Simulation summary

interstitial O2 molecule in amorphous In-Ga-Zn oxide (In:Ga:Zn = 4:2:3), at a site beside a void where it rests at charge 0 as a triplet O2 molecule, with O bonded to Zn at 2.32 Å, Zn at 2.37 Å, and O bonded to Zn at 2.23 Å by HISS (remark: a learned potential made the glass; not checked against measurements, and a related check on crystals missed; one site in one model; includes a lasting rearrangement of the glass) → Ec − ε(−1/−2) 0.64 eV
interstitial O in amorphous In-Ga-O with an In/Ga atomic ratio of 2/1, where the defect of charge 0 is a peroxide species, first O coordinated to Ga at 1.92 Å and In at 2.18 Å, second to In at 2.15 and 2.26 Å by HISS (remark: a learned potential made the glass; not checked against measurements, and a related check on crystals missed; one site in one model) → Ec − ε(0/−2) 1.23 eV, ε(0/−2) − Ev 2.14 eV
H-occupied O vacancy in amorphous Ga-Zn oxide with Ga:Zn = 2:1, average of 4 sites, each surrounded by 2 Ga + 2 Zn by DFT-HSE06 (remark: a learned potential made the glass; not checked against measurements; the RPA puts such levels lower in energy; some of its traps are shallow in r2SCAN, and may ionise in a larger cell) → trap depth below EC of the (+1/-1) level, after any downhill migration hop in each charge state -0.47 eV
O-site N dopant in a-InGaZnO4 (270 K/ps quench), O site with initial bond lengths O–Ga = 1.87 and 1.92 Å, O–In = 2.18 Å, O–Zn = 2.22 Å by DD-PBE0 (remark: a learned potential made the glass; not checked against measurements, and a related check on crystals missed; one site in one model; may include the glass's own relaxation; includes a lasting rearrangement of the glass) → Ec − ε(+1/−1) 1.19 eV